At the r2SCAN level, Pr2Ti2O5S2 [No. 139] shows a nearest neighbours (Ti–O) of 1.79 Å, a nearest neighbours (Pr–O) of 2.53 Å and a nearest neighbours (Pr–S) of 2.87 Å. At the r2SCAN level, CuZnPtO4 [No. 74] (at 300 K) shows a lattice thermal conductivity (a) of 25 W/(m K), a lattice thermal conductivity (b) of 41 W/(m K) and a lattice thermal conductivity (c) of 23 W/(m K).